With PBEsol+DMFT, we obtain for Nb [Im-3m, cubic] a largest long-lived d-shell local moment in the paramagnetic state of 0.146 μ_B, a largest equal-time local magnetic moment of any d shell of 1.745 μ_B and a quasi-particle mass in units of the bare band mass of 1.124.
Calculations on cubic F6MnZr (under biaxial strain of -0.5% in the (001) plane) with PBEsol+DMFT yield a largest long-lived d-shell local moment in the paramagnetic state of 4.913 μ_B and a largest equal-time local magnetic moment of any d shell of 4.922 μ_B.
Calculations on FeB-type SiTi [Pnma, orthorhombic] (under biaxial strain of +0.5% in the (001) plane) with PBEsol+DMFT yield a largest long-lived d-shell local moment in the paramagnetic state of 0.039 μ_B, a largest equal-time local magnetic moment of any d shell of 1.638 μ_B and a quasi-particle mass in units of the bare band mass of 1.137.
Calculations on CsCl-type AlNi with PBEsol+DMFT yield a largest long-lived d-shell local moment in the paramagnetic state of 0.037 μ_B, a largest equal-time local magnetic moment of any d shell of 0.929 μ_B and a quasi-particle mass in units of the bare band mass of 1.153.
Calculations on C15 Co2Nb with PBEsol+DMFT yield a largest long-lived d-shell local moment in the paramagnetic state of 0.250 μ_B, a largest equal-time local magnetic moment of any d shell of 1.754 μ_B and a quasi-particle mass in units of the bare band mass of 1.402.
With PBEsol+DMFT, we obtain for Al2HfRu [F-43m, cubic] a largest long-lived d-shell local moment in the paramagnetic state of 0.038 μ_B and a largest equal-time local magnetic moment of any d shell of 1.466 μ_B.
Calculations on GaRh2Si2 [C2/m, monoclinic] with PBEsol+DMFT yield a largest long-lived d-shell local moment in the paramagnetic state of 0.043 μ_B, a largest equal-time local magnetic moment of any d shell of 1.138 μ_B and a quasi-particle mass in units of the bare band mass of 1.042.
Calculations on InNbTi2 [Cmmm, orthorhombic] with PBEsol+DMFT yield a largest long-lived d-shell local moment in the paramagnetic state of 0.157 μ_B, a largest equal-time local magnetic moment of any d shell of 1.748 μ_B and a quasi-particle mass in units of the bare band mass of 1.165.
Calculations on Ge3Ni4Sn5 [P-43m, cubic] (under uniaxial strain of +1.6% in the [001] direction) with PBEsol+DMFT yield a largest long-lived d-shell local moment in the paramagnetic state of 0.030 μ_B, a largest equal-time local magnetic moment of any d shell of 0.956 μ_B and a quasi-particle mass in units of the bare band mass of 1.135.
With PBEsol+DMFT, we obtain for BeCuF4 [P21/c] a largest long-lived d-shell local moment in the paramagnetic state of 0.972 μ_B and a largest equal-time local magnetic moment of any d shell of 0.987 μ_B.
With PBEsol+DMFT, we obtain for Fe3Ni [Pmmm, orthorhombic] a largest long-lived d-shell local moment in the paramagnetic state of 1.894 μ_B, a largest equal-time local magnetic moment of any d shell of 2.440 μ_B and a quasi-particle mass in units of the bare band mass of 4.258.
Calculations on MoP4TaW2 [P-6m2, hexagonal] with PBEsol+DMFT yield a largest long-lived d-shell local moment in the paramagnetic state of 0.077 μ_B, a largest equal-time local magnetic moment of any d shell of 1.719 μ_B and a quasi-particle mass in units of the bare band mass of 1.025.
Calculations on CoGa [R-3m, rhombohedral] with PBEsol+DMFT yield a largest long-lived d-shell local moment in the paramagnetic state of 0.205 μ_B, a largest equal-time local magnetic moment of any d shell of 1.370 μ_B and a quasi-particle mass in units of the bare band mass of 1.491.
Calculations on AlGaNiRu [Pmmm, orthorhombic] with PBEsol+DMFT yield a largest long-lived d-shell local moment in the paramagnetic state of 0.059 μ_B, a largest equal-time local magnetic moment of any d shell of 1.386 μ_B and a quasi-particle mass in units of the bare band mass of 1.175.
With PBEsol+DMFT, we obtain for Fe2PSiY [I4mm, tetragonal] a largest long-lived d-shell local moment in the paramagnetic state of 0.169 μ_B, a largest equal-time local magnetic moment of any d shell of 1.663 μ_B and a quasi-particle mass in units of the bare band mass of 1.274.
Calculations on Al3Ni2Ta [Cmmm, orthorhombic] with PBEsol+DMFT yield a largest long-lived d-shell local moment in the paramagnetic state of 0.059 μ_B, a largest equal-time local magnetic moment of any d shell of 1.005 μ_B and a quasi-particle mass in units of the bare band mass of 1.164.
Calculations on Al2MnY [Cmcm, orthorhombic] with PBEsol+DMFT yield a largest long-lived d-shell local moment in the paramagnetic state of 2.978 μ_B and a largest equal-time local magnetic moment of any d shell of 3.253 μ_B.
With PBEsol+DMFT, we obtain for Al2C2Nb [R-3m, rhombohedral] a largest long-lived d-shell local moment in the paramagnetic state of 0.067 μ_B, a largest equal-time local magnetic moment of any d shell of 1.659 μ_B and a quasi-particle mass in units of the bare band mass of 1.046.
With PBEsol+DMFT, we obtain for AlNb [P6_3/mmc, hexagonal] a largest long-lived d-shell local moment in the paramagnetic state of 0.089 μ_B, a largest equal-time local magnetic moment of any d shell of 1.742 μ_B and a quasi-particle mass in units of the bare band mass of 1.102.
Calculations on AsO6SrV [P312, trigonal] with PBEsol+DMFT yield a largest long-lived d-shell local moment in the paramagnetic state of 0.026 μ_B and a largest equal-time local magnetic moment of any d shell of 1.429 μ_B.
With PBEsol+DMFT, we obtain for Co3PdMn4 [Im-3m] a largest long-lived d-shell local moment in the paramagnetic state of 3.547 μ_B and a largest equal-time local magnetic moment of any d shell of 3.702 μ_B.
Calculations on CoPt4Ni [P4/mmm] (+1.5% uniaxial strain along [100]) with PBEsol+DMFT yield a largest long-lived d-shell local moment in the paramagnetic state of 1.338 μ_B, a largest equal-time local magnetic moment of any d shell of 1.807 μ_B and a quasi-particle mass in units of the bare band mass of 2.115.
With PBEsol+DMFT, we obtain for ZnNbF6 [P312] (at 5 GPa) a largest long-lived d-shell local moment in the paramagnetic state of 0.930 μ_B and a largest equal-time local magnetic moment of any d shell of 1.330 μ_B.
Calculations on Pt2Pd3Cu [P4/mmm] with PBEsol+DMFT yield a largest long-lived d-shell local moment in the paramagnetic state of 0.112 μ_B, a largest equal-time local magnetic moment of any d shell of 0.777 μ_B and a quasi-particle mass in units of the bare band mass of 1.062.